With r2SCAN, at 300 K with vibrations, we obtain for orthorhombic perovskite ScYO₃ a r2SCAN volume at room temperature including vibrational effects of 12.38 Å³/atom.